Calculations on an In atom (bonded to 5 O at 2.08 to 2.24 Å; 2.5 Å from the defect's centre; 7.0 Å into the amorphous In3GaZn2O8 from the other interface) at an O vacancy with added 2 H (charge +4; 6.8 Å into the amorphous In3GaZn2O8 from the interface) in a stack of all-amorphous Al$_{2}$O$_{3}$-on-In$_{3}$GaZn$_{2}$O$_{8}$ stack with HSE06 (remark: one small model of the interface; includes a wider rearrangement of the stack; an unsure alignment; the passivant doesn't stay bonded at the defect; the defect has rebonded away from its first site) yield an indium partial atomic charge (IAO scheme, ground state) of 1.19 e.

Calculations on an In atom (bonded to 4 O at 2.12 to 2.16 Å and 1 S at 2.48 Å; bonded to the added S; 0.8 Å into the amorphous InGaZnO4 from the interface) at an O vacancy with added S (charge 0; 1.5 Å into the amorphous InGaZnO4 from the interface) in a stack of all-amorphous SiO$_{2}$-on-InGaZnO$_{4}$ stack with HSE06 (remark: one small model of the interface) yield an indium partial atomic charge (IAO scheme, ground state) of 1.13 e.